Computed values

nickel thiophosphate (space group C2/m, monoclinic), +1% biaxial strain parallel to (001)
functional: PBE+D3(BJ)
magnetization M: 0.00 μB/atom

CsCl-type MnPd, +2% [001] uniaxial strain
functional: LDA (VWN)
magnetization M: 0.00 μB/atom